At the r²SCAN level, Cd-substituted InAlP2 (P-4m2, 3.12% of Al atoms replaced, dopant density 3.4×10²⁰ cm⁻³) (periodically doped ordered alloy, neutral dopants in the -42m-symmetric configuration, cell held at the pristine r2SCAN size and shape) (remark: not checked against measurements) shows a mean NN distance dNN of Cd of 2.539 Å, a magnitude of the Cd off-centring from the lattice site of 0.00 Å and an average bond length of the replaced host atom before doping of 2.389 Å.